Calculations on rhombohedral Sc<sub>4</sub>Co<sub>3</sub>Pt (R-3m) with r²SCAN yield a plasma frequency of 4.40 eV, a rms Fermi velocity of 5.90 ×10⁵ m/s, a resistivity times mean free path of 15.6 ×10⁻¹⁶ Ω m², a lowest plasma frequency of 4.35 eV, a highest plasma frequency of 4.50 eV and a resistivity times mean free path along best axis of 15.1 ×10⁻¹⁶ Ω m².